DFT results

A surface Cu atom (bonded to 9 Cu, and to Al of the adsorbate; level with the adsorbate-free surface's top heavy atom; one of 3 alike) beside intact adsorbed AlCl on Cu(111) (clean surface) (coverage 1.14 per nm²) was studied in r²SCAN+rVV10, where its shortest bond length Cu-Cu equals 2.48 Å, its longest bond length Cu-Cu equals 2.57 Å and its bond length Cu-Al (to the adsorbate) equals 2.39 Å.